First-principles data

We ran r²SCAN+rVV10 on r²SCAN geometries on one impact of a neutral 25 eV Ar atom on β-Si3N4(0001) with 6.0 NH2 and 6.0 NH per nm² after 6.0 NH2 per nm² were exchanged for Cl (normal incidence, impact parameter 0.08 Å to H (0.7 Å above the top) and 0.49 Å to N (0.1 Å below the top), slab at 0 K, at the instant of peak force on the projectile) (remark: not checked against measurements; one trajectory, not a mean) and found that its potential energy (relative to the slab at rest and the projectile far away) is 11.58 eV.